Computed values

| formula | system | functional | remark | quadrupole coupling C_Q of ¹¹⁵In [MHz] | field-gradient asymmetry η |
|---|---|---|---|---|---|
| non-crystalline InGaZnO$_{4}$ formed by cooling at 3 kelvin per picosecond | In atom (bonded to 5 O at 2.08 to 2.24 Å), defect-free, quenched sample 1 | DFT-r2SCAN | such values missed their lab check, which had only other elements; a learned potential made the glass | 405 | 0.24 |